Calculated properties

DD-RSH-CAM gives the point defect $\mathrm{F_{i}}$ in β-gallium oxide (C2/m, monoclinic) (remark: the guest may have taken a host atom's site) a d$_{NN}$(F–Ga) at q = +3 of 1.94 Å, a d$_{NN}$(F–Ga) at q = +2 of 1.92 Å and a d$_{NN}$(F–Ga) at q = +1 of 1.94 Å.